Sr2YSbO6 (R-3, no. 148), (11-20)-oriented surface, slab thickness = 8.8 Å by HLE16 -> electron affinity χ 4.16 eV
Ti3Nb3Al10 (Cmmm, no. 65) by r2SCAN+SOC -> near-Fermi-level density of states (DOS, window half-width ≈ 0.4 eV) 0.483 states/eV per atom
Y3AsS2 (Immm), (100) surface, 5.9 Å film by r2SCAN+rVV10 -> work function Φ 2.82 eV
Ca6GaAu7 (P1), middle pair by HSE06 hybrid DFT -> near-Fermi-level density of states (DOS, window half-width ≈ 0.4 eV) 0.400 states/eV per atom
Pb5Se4Te (I4/mmm, no. 139) by r2SCAN+SOC (remark: doubtful: it includes the strain energy of another functional's geometry) -> formation energy -0.52 eV per atom
sodium hydrogen fluoride (R-3m, no. 166), Pb-on-Na substitution (Pb(Na)), 1-in-8 replacement by r2SCAN meta-GGA -> total magnetic moment per cell 1 μB, maximum spin magnetic moment on a single atom 0.302 μB
CoNi2Al4 (R-3m, no. 166), (0001)-oriented surface, slab thickness = 6.5 Å by HSE06 hybrid DFT -> near-Fermi-level density of states (DOS, window half-width ≈ 0.2 eV) 0.279 states/eV per atom
MgPt7Ge2Bi2 (Fmmm), Sb substituting for Ge, 1 in 4 by GGA-PBEsol -> energy of substitution -0.04 eV